Calculated properties

We ran DFT-PBEsol on a copper dopant on a cobalt site in Ba2CoWO6 [#225] (1 in 4) and found that its substitution energy is 0.77 eV.
When Cu substituting for Hg (site 1 of 3) in Cd3Hg3STe5 [Cm] (1 in 9) is calculated with SevenNet-l3i5 (machine-learned potential), the substitution energy is 0.16 eV.
When Hf substituting for Zr in ZrCl3 [P63/mcm] (1 in 6) is calculated with MACE-MPA-0 (machine-learned potential) (remark: doubtful: it includes the strain energy of another functional's geometry), the substitution energy is 0.15 eV.
When a cadmium dopant on an aluminum site (site 2 of 2) in InAlN2 [#156] (1 in 8) is calculated with SevenNet-l3i5 (machine-learned potential), the substitution energy is 4.18 eV.